formula & space group & system & method & remark & total magnetic moment per atom [Bohr magnetons per atom] \\
\hline
Fe$_2$CuAl$_3$ & - & (110)-oriented film, about 8 Å thick, with Ag for the outermost Cu & HSE12s & - & 0.86 \\
Nb$_4$Mn$_5$Al & P4/mmm & (110) facet, 8.6 Å film & PBEsol & - & 0.42 \\
FeAl & Imma & (001) facet, 12.2 Å film & HSE06 & - & 1.29 \\
GdRuSi & P4/nmm & (100) facet, 6.3 Å film & PBEsol & - & 2.37 \\
Mn$_5$Ge & Cmmm & - & PBEsol & doubtful & 0.52 \\
KRbCoF$_6$ & F$\bar{4}$3m & - & HSE06 & doubtful: the run may have ended in a false, metastable or unconverged electronic or spin state & 0.11 \\
Ni$_3$PtPd$_3$Al & C2/c & - & HSE06 & doubtful & 0.40 \\
Rb2VCl4Br2 & I4/mmm & (101) surface, 11.5 Å film & mBEEF & - & 0.11 \\